Simulation summary

Task: estimate the DFT-r2SCAN result for Zr9O10 in Pnma.
Answer: crystal density 6.82 g/cm³, formation energy ΔEcp relative to the most competing phases 76 meV atom⁻¹, E_coh per atom 7.15 eV per atom and Fermi-level density of states 0.01 per eV per atom

Task: estimate the r2SCAN+rVV10 result for GaP (100) (F4̄3m) covered by LiBr (100) (Fm3̄m).
Answer: work of separation (WoS) 0.541 J/m2, shortest nearest-neighbor distance across the interface 2.67 angstrom and interface dipole (ID) -0.575 eV